First-principles data

crystal & system & functional & maximum bond angle θ(C-B-P) [°] \\
\hline
gaseous BMe3(PH3)⁺ & doublet, cation of: trimethyl(phosphine)boron & ωB97X-D3(BJ) & 113 \\